DFT results

[r2SCAN+rVV10] isolated W adatom on W(110) with 0.25 ML of Ti substituted into the surface layer (remark: the added element's arrangement is assumed): d_min(adatom–W) at the lowest-energy adsorption site = 2.46 Å, perpendicular height over the clean surface's highest atom, in the most favorable site = 1.72 Å, net atomic charge from Bader analysis at the most stable site = -0.32 e, absolute value of the Hirshfeld-projected spin moment on the adatom, most stable site = 0.00 μ_B